First-principles data

ωB97M-V/SMD//B3LYP-D4 gives the aqueous GeH(GeH₃)₂-H + OH⁻ reaction (Ge–H scission in a cluster model of Ge) (6 additional explicit water molecules, 1 M etchant, direct pathway without adduct formation) (remark: this method missed its lab check; ωB97M-V's barriers for Ge and SiGe are far above those from measured etch rates) a Gibbs energy barrier at 25 °C (largest rise from the reactants or any minimum reached first) of 117.0 kJ/mol, a log10 of the Eyring rate per bond in s⁻¹ (25 °C, 1 mol/L of etchant) of -7.7 and a log10 of the second-order Eyring rate constant per bond in L mol⁻¹ s⁻¹ (25 °C, dilute limit) of -7.7.